First-principles data

gas-phase reaction of (η5-C5H5)In with HCl to form InCl and C5H6; CCSD(T)//ωB97X-D3(BJ) (remark: the same calculation in ωB97M-V missed its lab check on activation energies; its basis overbinds saddles with such heavy atoms, so the barrier is probably too low); activation enthalpy at 298 K relative to the separated reactants on the singlet surface: 47.1 kJ/mol
single Pd atom adsorbed on Ru(0001) with a monolayer of H in the fcc hollow sites; r²SCAN+rVV10; shortest distance to an H atom at the most stable adsorption site: 1.92 Å; adatom height at the lowest-energy site, relative to the outermost atom of the clean surface: 1.17 Å; Bader charge in the most favourable adsorption site: 0.07 e; absolute value of the Hirshfeld-projected spin moment on the adatom, most stable site: 0.00 μ_B
Al(N(CH3)2)3 adsorbed on Al-terminated RuAl(100) precovered with 1.9 tmm per nm², 1.61 nm² cell, tmm: trimethylenemethane; rev-vdW-DF2 (remark: this method missed its lab check on clean surfaces); E<sub>ads</sub> (negative if bound): -2.30 eV; change in adsorption energy relative to the clean surface (positive = weaker binding): 0.66 eV
m-hafnium oxide, Mg-Sc pair (Mg<sub>Hf</sub>–Sc<sub>Hf</sub>), charge 0, spin 1/2, about C1 symmetry, nucleus: Sc with 7 O at 2.10 to 2.28 Å, part of the defect, 2.28 Å from the atom with the most spin; r²SCAN on HSE06 geometries; spin density integrated over the atom's Voronoi cell: -0.005 electrons
freestanding (110)-oriented rutile TiO<sub>2</sub> (P42/mnm) film 6 cation layers thick, 2×1 cell, bare, doped with 2 Dy for Ti and 1 O vacancy per 38 Å² cell, dopants in the second cation layer; one-shot HSE06 on r²SCAN+rVV10 orbitals and geometries (remark: the same calculation in r2SCAN+rVV10 missed its lab check); E<sub>seg</sub> of Dy from mid-film, negative = favorable: -0.258 eV per Dy
α-tellurium dioxide (space group P4<sub>1</sub>2<sub>1</sub>2), Ag interstitial (Ag<sub>i</sub>); r²SCAN with HSE06 band edges (remark: a lower state may be missing); ZPL position for electron capture by a center of charge +2: 3.37 eV; E<sub>rel</sub> (e⁻ capture at q = +2): 1.09 eV; mean energy of the phonons coupled to electron capture by a center of charge +2: 45 meV; classical barrier for nonradiative electron capture in the +2 charge state: 1.20 eV; emission linewidth at 300 K for electron capture by the +2 charge state: 0.62 eV
first transition state in the aqueous cleavage of the Si-Si bond of Si(SiH3)2(OH)-SiH3 (a cluster model of silicon) by water (helped by NH3), 3 further explicit waters, etchant at 1 mol/L, direct path with no adduct; at this point: Si-O forms, Si-Si breaks and H transfer; ωB97M-V/SMD//B3LYP-D4; Wiberg index of the scissile Si–Si bond to the leaving group: 0.76; intrinsic atomic orbital partial charge on the central silicon atom: 0.71 e; IAO atomic charge on the departing Si atom: 0.14 e; Wiberg bond order (WBO) of the forming silicon–oxygen bond: 0.37
SiHCl<sub>3</sub>(ads) → SiHCl<sub>2</sub>(ads) + Cl(ads) on NiSi<sub>2</sub>(111) (Si termination, Ni precoverage 15.6 nm⁻²), 1.15 nm² cell; rev-vdW-DF2 (remark: this method missed its lab check on clean surfaces' barriers; a reactant or product has no intact minimum); reverse reaction barrier with respect to separately adsorbed products: 0.64 eV; transition-state energy referenced to the vapor-phase reactant: -1.25 eV; transition-state energy relative to that on the clean surface, both referenced to the gas phase: -1.34 eV
amorphous In-Ga mixed oxide with a molar In-to-Ga ratio of 3:1, Ga atom (neighbours O at 1.83, 1.84, 1.91 and 1.97 Å; nearest metal Ga at 3.17 Å; 2.04 Å from the defect) at an O vacancy (charge +2; the missing O was bonded to 3 In and 1 Ga; nearest metals Ga at 2.0 Å, In at 2.3 Å, In at 2.7 Å, In at 2.8 Å and In at 3.1 Å); r²SCAN ΔSCF (remark: not checked against measurements; a learned potential made the glass; without the cell's charged background, about 0.2 eV higher per unit of positive charge); E<sub>B</sub>(Ga 2p) − ⟨E<sub>B</sub>(Ga 2p, defect-free film)⟩: 0.55 eV
reaction 5 MoO2Br2(g) + 18 SiH3N(CH3)2(g) → Mo5Si3(s) + 18 CH3NCH2(g) + 5 SiBr2(g) + 10 SiO(g) + 36 H2(g); ωB97M(2) with measured sublimation enthalpies and rev-vdW-DF2's formation energy of the solid (remark: the same calculation in ωB97M-V missed its lab check); reaction enthalpy at 298 K: 33.90 eV
the reaction Pt(CH2CHCH2)* → Pt* + CH2CHCH2* on Pt(111); RPBE//rev-vdW-DF2; reaction barrier measured from the adsorbed reactant: 1.02 eV
Si3N4 (space group P63/m), cleavage on the (11-21) plane, β-Si3N4-type structure, a corrugated cut whose sides interlock by 0.52 Å, with Si outermost on both sides; DFT (r2SCAN) (remark: not checked against measurements; a lower structure may be missing; may depend on the slab's thickness); Griffith work of fracture after relaxation in a 1×1 in-plane cell (both fracture surfaces together): 5.95 J/m²
niobium nitride (space group P-6m2), Ge dissolved, rich limits set by the pure elements or spontaneous vacancies, ignoring other compounds; RPBE on r²SCAN geometries (remark: not checked against measurements); equilibrium activation energy for diffusion by the interstitial mechanism, relative to its most stable site (Nb-rich limit): 7.70 eV; equilibrium activation energy for diffusion by the interstitial mechanism, relative to its most stable site (N-rich limit): 9.15 eV
one Zr atom on free-standing graphene with a divacancy rebuilt as three pentagons and three heptagons, where it lands; r²SCAN+rVV10 (remark: this method missed its lab check); atom-to-midplane distance of the sheet: 1.64 Å
α-cristobalite SiO2(101) with 4.9 single silanols per nm², etch step (*NH)2(*O)SiF + HF(g) + H2O(g) → (*NH)2SiF2 + *OH + H2O(g) (HF breaking the Si-O back bond, with H2O as the proton's relay; NH in place of two of the site's O neighbours), 1.63 nm² cell; HSE06-D3(BJ)//r²SCAN+rVV10 (remark: r2SCAN+rVV10 missed its lab check on barriers; a lower path may exist); intrinsic activation barrier (referenced to the adsorbed reactants): 1.99 eV; transition-state energy minus the sum of the isolated reactant energies: 0.77 eV; backward activation energy E<sub>a</sub>,b (adsorbed products as reference): 1.49 eV
germanium (100)-(2×1) surface with one SH group and one hydrogen atom per dimer and the groups lined up on one side of the row, band of the torsion of SH bonded to Ge (one mode per cell) at the reacting site after the step S-H* + SiMe3(NMe2) → S-SiMe3* + HNMe2, 1.3 nm² cell; rev-vdW-DF2 (remark: the product may have lower forms); harmonic vibrational frequency: 343 cm^-1
the reaction CH3CHCH2* → CH2CHCH2* + H* on N/Ti-terminated TiN(100); r²SCAN+rVV10//rev-vdW-DF2 (remark: the same calculation in rev-vdW-DF2 missed its lab check); reaction barrier measured from the adsorbed reactant: 1.09 eV; transition-state energy referenced to the vapor-phase reactant: 0.43 eV
single Sr atom on S-deficient freestanding monolayer 1T-PtS<sub>2</sub>, one S atom removed from the top surface, where it lands from below; r²SCAN+rVV10 (remark: this method missed its lab check); z − z<sub>mid</sub>, with z<sub>mid</sub> the mid-plane of the sheet: -2.95 Å
reaction H2* → 2 H* on Si-terminated MnP-type RhSi(011) (axes b < a < c) precovered with 18.9 F per nm², 1.58 nm² cell; optB88-vdW//rev-vdW-DF2 (remark: not checked against measurements; the surface itself rearranges; the layer rearranges into a lower form than its reference; an adsorbed state may be short-lived; the layer has a lower arrangement that the search missed; may include a further rebuilding of the surface); ΔE<sub>rxn</sub> (species adsorbed separately): 5.14 eV
substitutional Ru on the Al sublattice at the NiAl(110)/bcc Ta(110) coincidence interface, most stable site, one solute atom per 0.70 nm², matched at 2:3 surface cells, rotated by 0°, Ta strained by 0.1% and 0.1%; DFT (r2SCAN) (remark: an idealized interface, with no sites tried inside the Ta); d<sub>min</sub>(Ru-Ta) at the Ru solute: 2.50 Å; d<sub>min</sub>(Ru-Ni) at the Ru solute: 2.53 Å; d<sub>min</sub>(Ru-Al) at the Ru solute: 2.79 Å; Q<sub>Bader</sub>(Ru solute): -0.86 e; atomic volume of the Ru solute (Voronoi): 13.7 Å³
reaction MoO(Cp)* → Mo(Cp)* + O* on Mo(321); harmonic transition-state theory on rev-vdW-DF2 (remark: this method missed its lab check on barriers; an adsorbate's ring lies on the surface, and has nearly left its metal); log10(k<sub>1</sub>/s⁻¹), forward step, T = 200 °C: 8.6; log10(k<sub>1</sub>/s⁻¹), forward step, T = 300 °C: 9.3; log10(k<sub>1</sub>/s⁻¹), forward step, T = 400 °C: 9.9
a shorted capacitor of wurtzite Al0.67Sc0.33N (0001) between Ru(0001) electrodes, 10 cation planes thick, ordered alloy with zigzag chains of the rarer cation, hcp Ru strained to fit the film, abrupt single-domain model; r²SCAN+rVV10 (remark: this method missed its lab check; includes any change in the interface's bonding); ΔΦ<sub>B</sub> for electrons (P away from electrode − P toward electrode): -0.32 eV; effective electrode screening length (λ<sub>eff</sub>): -0.013 Å
aluminum nitride, Ga-Ti pair (Ga<sub>Al</sub>–Ti<sub>Al</sub>), charge 0, spin 1/2, about C1 symmetry, nucleus: Ti with 4 N at 1.96 to 2.05 Å, part of the defect and with the most spin; hybrid DFT (HSE06); spin density integrated over the atom's Voronoi cell: 0.873 electrons; s-projected spin magnetization within the atom's PAW sphere: 0.007 electrons; site-projected net spin of p character (PAW sphere): 0.006 electrons; d-orbital spin population in the atom's PAW sphere: 0.829 electrons
anatase TiO<sub>2</sub> supercell of 16 formula units with 2 In and 1 Mo substituting for Ti, lowest arrangement found, stress-free; DFT (LDA) (remark: the same calculation in r2SCAN+rVV10 missed its lab check; the rutile cell can't hold a distortion that may lower it; these methods wrongly put other TiO2 phases below rutile); energy with the rutile phase taken as zero: -2.0 meV per formula unit